First-principles data

[rev-vdW-DF2] reaction SiCl4* → SiCl3* + Cl* on Si-terminated NbSi2(10-12) precovered with 9.1 Cl per nm², simulation cell of 1.53 nm² in the surface plane (remark: the layer has a lower arrangement that the search missed; the barrier may be too high, as the path starts above the reactants' lowest state; the surface itself rearranges; counts from the reactant's rearranged layer; the top may be too high, as its layer is in a higher form than the reactant's; the search may have missed a lower arrangement of the layer; may include a further rebuilding of the surface; the barrier may be too low, as DFT didn't follow the whole path): Cl-Si separation at the saddle point for the dissociating bond = 3.01 angstrom, ν_imag of the transition state (magnitude, slab frozen) = 22 cm⁻¹, net QTAIM charge on the adsorbate in the transition state = -0.64 e, zero-point energy contribution to the forward activation barrier = -0.04 eV
[rev-vdW-DF2] SiCl4* → SiCl3* + Cl* on Ru/Si-terminated CsCl-type RuSi(110) with 6.2 Cl/nm² preadsorbed, simulation cell of 0.97 nm² in the surface plane (remark: the search may have missed a lower arrangement of the layer; DFT didn't follow the whole path): Cl-Si separation at the saddle point for the dissociating bond = 2.31 angstrom, ν_imag of the transition state (magnitude, slab frozen) = 55 cm⁻¹, net QTAIM charge on the adsorbate in the transition state = -0.26 e, zero-point energy contribution to the forward activation barrier = -0.02 eV